We ran r²SCAN+rVV10 with HSE06 band edges on P41212 SiO2(100) on R3m BaTiO3(11-20), fit 2 and found that its ΔEv (SiO2 relative to BaTiO3) is -1.33 eV and its ΔEc (SiO2 relative to BaTiO3) is 2.56 eV.